First-principles data

CCSD(T)//ωB97X-D3(BJ) predicts that the electron-impact fragmentation of RuH2F gas into the cation RuHF⁺ and the atomic anion H⁻ (remark: not checked against measurements; a species has a lower, rearranged form) has a thermodynamic threshold (T = 0 K) of 10.55 eV.
r2SCAN+rVV10//rev-vdW-DF2 predicts that WO(CH3)F3* dissociation into WOF3* and CH3* on W(110) (remark: this method puts whole depositions too far uphill) has an energy of reaction with all species adsorbed separately of -1.10 eV.
r2SCAN on r2SCAN+rVV10 geometries predicts that a C atom (in C12H29HfO4; bonded to 3 H and C; one of 8 alike) of reacted Hf(OiPr)4 (turned into C12H29HfO4 (with H from the slab, on O)) on α-cristobalite SiO2 (101) with silanol number αOH = 4.9 nm⁻² (single silanols) (coverage 0.61 per nm²) (remark: other products may be lower) has a ground-state q_Bader(C) of 0.00 e, an atoms-in-molecules (AIM) charge on C with the core vacancy present and its charge counted of -1.10 e, a Bader electrons gained by the adsorbate upon core-hole creation (overestimates the charge transfer) of 0.07 and a range of initial-state C 1s core-level shifts among like atoms (max − min) of 0.61 eV.
CCSD(T)//ωB97X-D3(BJ) predicts that the gas-phase dissociative ionization e⁻ + BuPO3H2 → nBu + PO(OH)2⁺ + 2 e⁻ (parent molecule: butylphosphonic acid) (remark: not checked against measurements) has a thermodynamic threshold (T = 0 K) of 12.01 eV.